Computed values

compound, system, theory, remark, silicon–silicon distance in the transition structure (bond being broken) [Å], modulus of the imaginary harmonic frequency of the transition structure on a rigid slab [cm⁻¹], net QTAIM charge on the adsorbate in the transition state [e], ZPE(TS) − ZPE(reactant state) [eV]
reaction Si2H6* → 2 SiH3* on Si-terminated PtSi(011) (axes b < a < c) precovered with 3.8 CH3 per nm², surface cell area 1.58 nm², rev-vdW-DF2, -, 2.56, 152, -0.03, -0.06
elementary step Si2H6* → 2 SiH3* on a tetragonal MoSi2(112) slab with Si termination and 4.8 Cl/nm² preadsorbed, surface cell area 1.24 nm², rev-vdW-DF2, "the surface itself rearranges; the layer rearranges into a higher form than its reference, and a lower one may exist; DFT didn't follow the whole path; further bonds break past the saddle", 2.62, 146, -0.15, -0.09